HfSnO4 in Cmmm, at 5 GPa; DFT (PBEsol) (remark: without LO-TO splitting); highest zone-center phonon frequency: 788 cm⁻¹
SnHfSc2C in P4/mmm; r2SCAN meta-GGA; density of states within about 0.2 eV of the Fermi level: 0.503 states/eV per atom; Drude plasma energy (mean over directions): 3.686 eV; Drude plasma energy (in the basal plane): 3.606 eV; Drude plasma energy (along c): 3.841 eV; resistivity times mean free path, ρλ (mean over directions): 16.08 10⁻¹⁶ Ω m²; resistivity times mean free path, ρλ (in the basal plane): 16.75 10⁻¹⁶ Ω m²